Calculated properties

hydroxylated m-HfO2(-111) slab with 2.3 singly coordinated and 2.3 bridge-bonded OH groups per nm² of surface, N atom (bonded to H, C and Si, and to Hf of the surface; one of 2 alike) of intact adsorbed SiH2(NHtBu)2, at a coverage of 0.76/nm² by PBEsol ΔSCF on r²SCAN+rVV10 geometries (remark: not checked against measurements) → core-level N 1s binding-energy shift (relative to N bonded to H, C and Si in gaseous SiH2(NHtBu)2) -0.86 eV
CHC* → CH* + C* on Si-terminated IrSi(011) (b < a < c setting) by RPBE//rev-vdW-DF2 (remark: not checked against measurements) → surface reaction energy ΔE, each adsorbate in its own cell 1.55 eV
gaseous WO3, name: tungsten trioxide by ωB97M-V//ωB97X-D3(BJ) → energy change of the cation on relaxation from the neutral geometry -0.37 eV, energy change of the anion on relaxation from the neutral geometry -0.26 eV
the reaction CO* → C* + O* on Rh(111) precovered with 4.0 CHC per nm², 1.01 nm² cell by harmonic transition-state theory on r²SCAN+rVV10//rev-vdW-DF2 (remark: the same calculation in rev-vdW-DF2 missed its lab check on clean surfaces' barriers; the barrier may be too high, as the path starts above the reactants' lowest state; the surface itself rearranges; the layer rearranges into a higher form than its reference, and a lower one may exist; the slab's lower magnetic state isn't used) → log10(s_r) at 300 °C, with s_r the reactive sticking coefficient without blocking by the layer -14.9
alpha-quartz SiO2 in P3221, B on Si's site next to C on Si's site, charge 0, spin 1/2, about C1 symmetry, nucleus: Si with 4 O at 1.61 to 1.62 Å, 4.08 Å from the atom with the most spin by DFT-HSE06 → local spin population from Voronoi analysis 0.002 electrons, N_p↑ − N_p↓ in the atom's PAW sphere 0.001 electrons, d-orbital spin population in the atom's PAW sphere 0.001 electrons
a-In2O3 with interstitial O, at a site where it relaxes in charge state 0 to a peroxide ion, with O–In bonds of 2.22, 2.28 and 2.34 Å on one O and 2.15 and 2.51 Å on the other by HSE06 (relaxed in HSE06) (remark: a learned potential made the glass; not checked against measurements, and a related check on crystals missed; one site in one model) → correlation energy U -0.50 eV
Ce-doped polar orthorhombic Hf0.5Zr0.5O2 (Pca2₁) with Ce on 12.5% of cation sites, unstressed, a single quasi-random Hf14Zr14Ce4O64 supercell, uniform P reversal in which polar and spacer layers trade places by DFT-PBEsol (remark: not checked against measurements) → energy of the switched state relative to the initial state, with the dopant sites unchanged 4.7 meV per formula unit, spontaneous polarisation along c, taken as half the switched charge 48.3 μC/cm2
amorphous SiOCN network in which 11% of the atoms are hydrogen (simulation cell Si40O40N18C10H14), reaction Si-C + HF → Si-F + H-C of one molecule with one Si-C bond, at one 1.86 Å bond picked as typical, with the attacked Si bonded to 2 O, 1 N and 1 C, and the leaving C to 2 H and 2 Si at angles of 109°, 110° and 112° to the bond, in the product by r²SCAN+rVV10 (remark: the glass is a bond-switching model) → partial charge of the attacked silicon from Bader analysis 3.22 e, Bader charge q(C) of the leaving atom -0.73 e, Bader effective charge of the F atom originating from the molecule -0.87 e, Bader charge on the transferred H atom 0.09 e
antipolar orthorhombic (Pbca) ZrO2 with Si on 6.25% of the cation sites, clamped to the polar phase's (111) plane at -3% biaxial strain, in its own lowest orientation, one quasi-random Zr30Si2O64 cell by DFT-PBEsol (remark: not checked against measurements) → shortest cell edge in the pseudocubic setting 4.969 angstrom, median of the three pseudocubic lattice parameters 5.027 angstrom, longest pseudocubic lattice parameter 5.177 angstrom
Li-Sc co-doped wurtzite ZnO with 16.7% Li and 16.7% Sc on the cation sites, fully relaxed, single Zn32Li8Sc8O48 SQS by r²SCAN+rVV10 (remark: the same calculation in HSE06 missed its lab check) → theoretical electronic band gap (counting any defect levels) 1.81 eV
amorphous Al2O3 with 7.2 F per nm², reaction Al* + F* + Hhfac(g) → Al(hfac)* + HF(g) at a top Al atom (originally bonded to 2 O and 2 F), 1.11 nm² cell by rev-vdW-DF2//r²SCAN+rVV10 (remark: not checked against measurements; one patch of a glass that a learned potential made; the surface is metastable, as it has a lower form) → reaction energy of the ligand's uptake -0.45 eV
neutral Kr atom interacting with a neutral Tc atom in vacuum, lowest state found, impact parameter b = 0, vs. E_cm by scalar-relativistic CCSD(T) (remark: not checked against measurements) → closest-approach distance at 1 eV 2.444 angstrom, closest-approach distance at 10 eV 1.736 angstrom, closest-approach distance at 30 eV 1.451 angstrom, closest-approach distance at 100 eV 1.153 angstrom, closest-approach distance at 300 eV 0.902 angstrom, closest-approach distance at 1000 eV 0.644 angstrom
amorphous In-Ga-Zn oxide (In:Ga:Zn = 4:2:3), O atom (bonded to 3 In and 1 Ga; to 2 In and 1 Ga without the defect; 3.56 Å from the defect) at an O vacancy (charge +2; the missing O was bonded to 2 In, 1 Ga and 1 Zn; nearest metals Zn at 2.0 Å, In at 2.2 Å, Ga at 2.3 Å, In at 2.6 Å and Zn at 3.1 Å) by DFT-r2SCAN (remark: such values missed their lab check; a learned potential made the glass) → NQCC C_Q for ¹⁷O 2.21 MHz, η_Q 0.58
Pb in Fm-3m, slip by 1/2[1-10] on (111) by LDA on r²SCAN geometries (remark: not checked against measurements) → γ_us (normal relaxation only) 138 mJ/m²
gaseous bis(bis(trimethylsilyl)amido)germanium (Ge(hmds)2), N atom (bonded to 2 Si and Ge; one of 2 alike), isolated molecular species by HSE06 ΔSCF on r²SCAN+rVV10 geometries → N 1s core-electron binding energy (CEBE) relative to vacuum after calibration to a single measured line 402.25 eV, N 1s core-level shift with respect to N bound to 3 H atoms in gaseous NH3 -3.27 eV
bare TiN(100), reaction ZrCl4 → ZrCl3* + Cl*, 1.16 nm² cell by optB88-vdW//r²SCAN+rVV10 (remark: not checked against measurements) → ΔE_rxn (separated reactants → adsorbed products) -2.21 eV
cyclo[CH2CH2CH2CH2CH]* → cyclo[CH2CH2CH2CHCH]* + H* on Si-terminated C54-TiSi2(111) by harmonic transition-state theory on rev-vdW-DF2 (remark: this method missed its lab check on barriers) → log10 k_f(200 °C) in s⁻¹ 1.7, log10 k_f(300 °C) in s⁻¹ 3.7, log10 k_f(400 °C) in s⁻¹ 5.1, log10 of the reverse reaction rate per site in s⁻¹ at unit coverages and 300 °C 6.7
CoSi2(111) without adsorbates, its outer trilayer consisting of one Co plane between two Si planes, surface Si atom (bonded to 3 Co and 3 Si, and to N of the adsorbate; level with the adsorbate-free surface's top heavy atom) beside intact adsorbed HNEt2, at a coverage of 0.91/nm² by RPBE ΔSCF on r²SCAN+rVV10 geometries (remark: its lab check passed, but had no case like this) → Si 2p3/2 core-electron binding energy (CEBE) from E_F on a scale anchored to one measured line 99.53 eV, Si 2p3/2 relative binding energy (substrate line set to zero) 0.03 eV
GaN (gallium nitride), Ga on the N site, charge -1, spin 1/2, about Cs symmetry, nucleus: Ga with 3 N at 1.94 to 1.99 Å and 1 Ga at 2.22 Å, 2.22 Å from the atom with the most spin, mean of 2 alike by DD-PBE0 on HSE06 geometries → nuclear quadrupole coupling constant (NQCC) of gallium-69 -19.2 MHz, local spin population from Voronoi analysis 0.064 electrons
tetragonal Hf0.5Zr0.5O2:Sn (P42/nmc, Sn at 6.25% of cations), fully relaxed, single Hf15Zr15Sn2O64 SQS by r²SCAN+rVV10 (remark: not checked against measurements) → isotropic aggregate bulk modulus, (K_V + K_R)/2 148 GPa, Hill average of the shear modulus, μ_H 53 GPa
cubic yttrium oxide in Ia-3, No. 206, Ti-on-Y substitution, at the 8a Wyckoff position with 6 O nearest neighbours, average distance 2.28 Å by DD-RSH-CAM (remark: this method missed its lab check on levels) → emission linewidth at 300 K for hole capture by the 0 charge state 0.77 eV
clean Mo(110), ordered monolayer of the carboxylic acid C12H24O3 (R-COOH → RCOO* + ½ H2, R = 11-hydroxyundecyl), surface density 4.09 molecules per nm², 2 in each cell by r²SCAN+rVV10 on rev-vdW-DF2 geometries (remark: not checked against measurements) → work function Φ of the uncoated substrate 4.77 eV
Si(100) (2×1) dimer surface, one OH and one H per dimer, OH on the same-side atom of successive dimers, reaction O-H* + Hf(NEtMe)4 → O-Hf(NEtMe)3* + HNEtMe (first ligand exchange), A = 1.18 nm² per surface cell by r²SCAN+rVV10 (remark: crowded by its periodic images) → ΔE_ZPE of adsorption, prior to reaction 0.02 eV
amorphous SiO2 on rutile SnO2(101), O atom (bonded to 2 Sn at 1.95 to 1.97 Å with an angle of 134°; 3.1 Å into the rutile SnO2 from the interface) in a stack by r²SCAN ΔSCF on HSE06 geometries (remark: atoms' shifts narrowly missed their lab check; one small model of the interface) → core-level O 1s binding-energy shift (relative to the mean line inside the rutile SnO2) -1.32 eV
wurtzite AlN with O on 12.5% of the anion sites and compensating vacancies on 4.17% of the cation sites, stress-free, Al46N42O6 cell by DFT (LDA) (remark: not checked against measurements) → lattice constant a 3.090 angstrom, cell length c 4.924 angstrom
a-InZnO (In:Zn = 2:1), O atom (bonded to 2 In and 2 Zn; 3.73 Å from the defect) at interstitial H (charge +1; as a hydroxyl; nearest metals Zn at 2.3 Å, In at 2.6 Å, In at 2.6 Å, Zn at 2.6 Å and In at 2.9 Å) by HSE06 on r²SCAN geometries (remark: such values missed their lab check; a learned potential made the glass) → NQCC C_Q for ¹⁷O -3.11 MHz
clean Ru(0001), reaction [C5H14NSi]* + Ru(EtCp)2 → EtCp* + [C5H14NSi]Ru(EtCp)* (Ru(EtCp)2 = bis(ethylcyclopentadienyl)ruthenium) at a full inhibitor layer of (dimethylamino)trimethylsilane (bound by SiMe3(NMe2) → SiC5H14N* + ½ H2; 1.9 per nm²), 1.57 nm² slab cell, gas phase at 10 Pa by transition-state theory on rev-vdW-DF2//r²SCAN+rVV10 (remark: not checked against measurements; from a constrained structure, not a true saddle; with estimated vibrations) → log10 of the rate constant from the adsorbed state in s⁻¹ at 250 °C -34.4
RuTi in Pm-3m, No. 221, Ti vacancy (V_{Ti}) diffusion, host-atom diffusion by DFT-r2SCAN (remark: not checked against measurements; activation energies built on it missed their lab check) → migration barrier in all three dimensions 2.63 eV
the gas-phase reaction MoCp(allyl)(CO)2 + H2 → Mo(allyl)H(CO)2 + CpH by CCSD(T)//PBE0-D3(BJ) (remark: not checked against measurements) → ΔH_298K for the reaction 302.3 kJ mol⁻¹
surface-bound HfBr4 on (210)-oriented HfSi (silicon termination, axial lengths b < c < a) by rev-vdW-DF2 → vibrational zero-point energy change accompanying adsorption 0.02 eV, total net Bader charge summed over the adsorbate atoms -0.59 e, adsorbate-induced work function change, one adsorbate per 1.07 nm² 0.61 eV, maximum harmonic vibrational wavenumber of the adsorbate 222 cm^-1
gas-phase reaction Mo(cyclo[CH2CHCHCHCHCHCH])(CO)2 + Si(OH)2(OSiH3)2 → MoH(cyclo[CH2CHCHCHCHCHCH])(OSi(OH)(OSiH3)2)(CO)2, second reactant: a molecular model of a geminal silanol; surface modeled: silica by ωB97X-D3(BJ) → entropy change from separated reactants to the transition state on the singlet potential energy surface at 298 K and 1 bar -209.7 J/(mol K), vibrational zero-point component of Δ‡H on the singlet PES referenced to the separated reactants -6.7 kJ mol⁻¹
removal of one hydrogen atom from an isolated InH(NH2)2 molecule to leave In(NH2)2 by ωB97M-V//ωB97X-D3(BJ) (remark: not checked against measurements) → BDE at 0 K 3.08 eV